compound  case  functional  remark  result
surface reaction CH<sub>3</sub>CC_ads → CH<sub>2</sub>CC_ads + H_ads on single-crystal Mo(321)  -  harmonic transition-state theory on optB88-vdW//rev-vdW-DF2  the same calculation in rev-vdW-DF2 missed its lab check on barriers  log10(k<sub>1</sub>/s⁻¹), forward step, T = 200 °C 8.6; log10(k<sub>1</sub>/s⁻¹), forward step, T = 300 °C 9.3; log10(k<sub>1</sub>/s⁻¹), forward step, T = 400 °C 9.9; common logarithm of the rate constant of the back reaction in s⁻¹ per site, at 300 °C and unit coverages 6.2
surface reaction CNH_ads → CN_ads + H_ads on single-crystal Ru(0001)  -  harmonic transition-state theory on r²SCAN+rVV10//rev-vdW-DF2  the same calculation in rev-vdW-DF2 missed its lab check on barriers  log10(k<sub>1</sub>/s⁻¹), forward step, T = 200 °C 6.0; log10(k<sub>1</sub>/s⁻¹), forward step, T = 300 °C 7.3; log10(k<sub>1</sub>/s⁻¹), forward step, T = 400 °C 8.3; common logarithm of the rate constant of the back reaction in s⁻¹ per site, at 300 °C and unit coverages 3.3
the reaction Ir(Me-amd)(CO)2* + O* → Ir(Me-amd)(CO)* + CO2* on Ir(111)  Me-amd: N,N'-dimethylacetamidinate  harmonic transition-state theory on optB88-vdW//rev-vdW-DF2  the same calculation in rev-vdW-DF2 missed its lab check on barriers  log10 of the site-normalized forward rate constant in s⁻¹ at unit coverages, 200 °C -3.4; log10 of the site-normalized forward rate constant in s⁻¹ at unit coverages, 300 °C -0.7; log10 of the site-normalized forward rate constant in s⁻¹ at unit coverages, 400 °C 1.2; common logarithm of the rate constant of the back reaction in s⁻¹ per site, at 300 °C and unit coverages 3.1
reaction Rh(C2H4)2(Cp)* + O* → Rh(cyclo[CCHCHCHCH])(C2H4)2* + OH* on Rh(111) precovered with 10.2 O per nm²  1.57 nm² cell  harmonic transition-state theory on RPBE//rev-vdW-DF2  includes a transfer of charge that depends on the cell, and is probably overstated; may be too fast, as any rise to the separated fragments isn't counted  log10 of the site-normalized forward rate constant in s⁻¹ at unit coverages, 200 °C 1.7; log10 of the site-normalized forward rate constant in s⁻¹ at unit coverages, 300 °C 3.6; log10 of the site-normalized forward rate constant in s⁻¹ at unit coverages, 400 °C 5.0